compound  space group  system  theory  remark  result
α-quartz SiO2  P3221  beryllium incorporated on the silicon sublattice (Be_Si), lowest formation energy configuration for each q  hybrid DFT (HSE06)  the spin is unsure; depends on the cell's size; not checked against measurements  lowest principal value of the force dipole tensor at defect charge q = 0 (positive when it dilates the crystal) -8.9 eV; middle principal value of the elastic dipole tensor Pij at q = 0 (positive = expands the crystal) 4.0 eV; P1 in the 0 charge state (elastic dipole principal values ordered P1 ≥ P2 ≥ P3, positive for dilatation of the crystal) 9.2 eV
fivefold-coordinated site on the α-AlF3 (01-12) surface  -  ligand transfer F* + SiCl2(CH3)2 → Cl* + SiFCl(CH3)2, which hands Cl to a top Al atom (originally bonded to 5 F), 1.92 nm² supercell  transition-state theory on r²SCAN+rVV10  this method missed its lab check on barriers; the products lie above the transition state  log10 of the first-order rate constant in s⁻¹ for reaction of the adsorbed reactant at 150 °C 8.1; log10 of the first-order rate constant in s⁻¹ for reaction of the adsorbed reactant at 250 °C 8.9; log10 of the first-order rate constant in s⁻¹ for reaction of the adsorbed reactant at 350 °C 9.4